* rhombohedral Hf₃N in R-3c, No. 167: the bands' velocities (r2SCAN, with PBEsol's spin-orbit correction) Drude plasma energy at the r2SCAN level, with any correction for the spin-orbit interaction 2.87 eV
* HfAu3 in Pmmn: the bands' velocities (r2SCAN, with PBEsol's spin-orbit correction) Drude plasma energy at the r2SCAN level, with any correction for the spin-orbit interaction 4.54 eV
* orthorhombic Hf₂TiN in Immm, No. 71: the bands' velocities (r2SCAN, with PBEsol's spin-orbit correction) Drude plasma energy at the r2SCAN level, with any correction for the spin-orbit interaction 3.61 eV
* Hf2W3Re2 in I4/mmm, spin-orbit: if heavy: the bands' velocities (r2SCAN, with PBEsol's spin-orbit correction) Drude plasma energy at the r2SCAN level, with any correction for the spin-orbit interaction 4.18 eV